D022 Al3V / DFT (PBEsol) (remark: without LO-TO splitting) / highest-frequency Γ mode without LO–TO splitting 392 1/cm